Calculated properties

rhombohedral Sr2TeBr2 in R-3m by r2SCAN+D3(BJ) -> reciprocal of the direction-averaged inverse hole effective mass 0.753 m0
orthorhombic B5PAs2Sb2 in Imm2 by GGA-PBEsol (remark: doubtful: the gap is so narrow that the bands may be inverted) -> reciprocal of the direction-averaged inverse hole effective mass 0.232 m0
monoclinic AsNO in Cc by GGA-PBEsol (remark: doubtful) -> reciprocal of the direction-averaged inverse hole effective mass 2.095 m0
monoclinic K2Li3Br5 in C2/m by GGA-PBEsol -> reciprocal of the direction-averaged inverse hole effective mass 1.120 m0, Voigt–Reuss–Hill shear modulus 8.99 GPa, Hill Young's modulus EH 23.01 GPa, Poisson's ratio (Hill) 0.280, polycrystalline longitudinal elastic wave velocity vl 3.064 km/s
monoclinic Be2Si2AsP3 in C2 by GAM -> reciprocal of the direction-averaged inverse hole effective mass 0.320 m0, Voigt–Reuss–Hill shear modulus 71.62 GPa, Hill Young's modulus EH 169.2 GPa, Γ-point frequency of the computational cell's topmost phonon branch 568.9 cm^-1, BeSiP2–BeSiAs2 mixing energy (I-42d endmembers as reference) 7.552 meV per atom, Poisson's ratio (Hill) 0.181
monoclinic CaOBr in C2/m by r2SCAN+D3(BJ) (remark: doubtful) -> reciprocal of the direction-averaged inverse hole effective mass 1.168 m0
Sr2TeSeV4O16 in C2/m by SCAN+rVV10 (remark: doubtful) -> reciprocal of the direction-averaged inverse hole effective mass 2.456 m0
orthorhombic Mg2TiSiN4 in Pmn21 by AM05 -> reciprocal of the direction-averaged inverse hole effective mass 1.305 m0
Ga6PAs5 in C2 by r²SCAN -> reciprocal of the direction-averaged inverse hole effective mass 0.139 m0
orthorhombic NaLiCuAs in Ama2 by SOGGA (remark: doubtful: the gap is so narrow that the bands may be inverted) -> reciprocal of the direction-averaged inverse hole effective mass 0.372 m0
tetragonal K3InBr4 in I4/mmm by GGA-PBEsol -> reciprocal of the direction-averaged inverse hole effective mass 0.378 m0, Voigt–Reuss–Hill shear modulus 7.63 GPa, Hill Young's modulus EH 19.90 GPa, single-crystal elastic constant C11 39.53 GPa, single-crystal elastic constant C12 5.57 GPa
HfZr2S5Te in P1 by r2SCAN+D3(BJ) -> reciprocal of the direction-averaged inverse hole effective mass 0.470 m0, Hf3S5Te–Zr3S5Te mixing energy (R3 endmembers as reference) 0.342 meV per atom
Cs5HBr4 in I4/mmm by r²SCAN -> reciprocal of the direction-averaged inverse hole effective mass 2.113 m0
BiSbSSe2 in Pm by rVV10 (remark: doubtful: the gap is so narrow that the bands may be inverted) -> reciprocal of the direction-averaged inverse hole effective mass 0.494 m0
orthorhombic Ge2SeTe in Pmc21 by SCAN -> reciprocal of the direction-averaged inverse hole effective mass 0.471 m0
monoclinic Pt2SSe2Te in P21, two-dimensional (2D) nanosheet, N = 2 layers by rVV10 -> reciprocal of the direction-averaged inverse hole effective mass 1.021 m0
triclinic Cu4Al4Te3SeS4 in P1 by GGA-PBEsol (remark: doubtful) -> reciprocal of the direction-averaged inverse hole effective mass 0.364 m0
monoclinic Sb6S4Te5 in C2/m by r²SCAN -> reciprocal of the direction-averaged inverse hole effective mass 0.599 m0
monoclinic PbAl2TiO6 in C2/c by r2SCAN+rVV10 -> reciprocal of the direction-averaged inverse hole effective mass 1.418 m0
trigonal InGeTe3 in P-31m, two-dimensional (2D) nanosheet, 1-layer-thick film by HSE06+D3(BJ) (remark: doubtful) -> reciprocal of the direction-averaged inverse hole effective mass 0.271 m0
hexagonal YH2Cl in P6/mmm by SCAN (remark: doubtful) -> reciprocal of the direction-averaged inverse hole effective mass 0.123 m0
triclinic ScSe2 in P-1 by rVV10 -> reciprocal of the direction-averaged inverse hole effective mass 0.361 m0
orthorhombic BaSr2O3 in Immm by DFT-LDA (remark: doubtful) -> reciprocal of the direction-averaged inverse hole effective mass 0.908 m0
monoclinic Mg2Cd3STe4 in Cm by GGA-PBEsol (remark: doubtful) -> reciprocal of the direction-averaged inverse hole effective mass 0.278 m0